The ligand transfer F* + Ga(CH3)3 → CH3* + GaF(CH3)2, which hands CH3 to a top Si atom (originally bonded to 3 O and 1 F) on α-cristobalite SiO2(101) slab with a surface concentration of 4.9 F atoms per nm² (cell area 1.63 nm²) was studied in ωB97M-V//r2SCAN+rVV10 (remark: not checked against measurements), where its adsorption energy before reaction (negative if bound) equals -0.42 eV, its reaction energy (from the separated reactants to the separated products) equals 0.02 eV, its reaction energy (from the separated reactants to the adsorbed products, before desorption) equals -0.37 eV and its desorption energy of the gaseous product equals 0.39 eV.
rhodium deposition via Rh(CH2CHCH2)(CO)2(g) + 4 O2(g) → Rh(s) + 5 CO2(g) + 5/2 H2(g) was studied in ωB97M-V with measured sublimation enthalpies (remark: this method missed its lab check), where its reaction enthalpy at 298 K equals -18.29 eV.
a rearranged form of bare β-Ga2O3(010), after replacing 7.3 O per nm² by S (cell area 1.37 nm²) was studied in r2SCAN+rVV10 (remark: a rebuilt layer, which a real surface needn't reach), where its mean Bader charge before the modification (surface Ga bonded to 1 S of the added atoms) equals 1.96 e, its mean Bader charge after the modification (surface Ga bonded to 1 S of the added atoms) equals 1.84 e, its mean length of the intact back bonds to O before the modification (surface Ga bonded to 1 S of the added atoms) equals 1.946 Å and its mean length of the intact back bonds to O after the modification (surface Ga bonded to 1 S of the added atoms) equals 1.944 Å.
CHF3 on the (0001) face of β-Si3N4 with surface densities of 6.0 nm⁻² F and 6.0 nm⁻² NH (molecularly adsorbed at 0.67 per nm²) was studied in ωB97M-V//r2SCAN+rVV10 (remark: not checked against measurements), where its adsorption energy (negative if bound) equals -0.32 eV.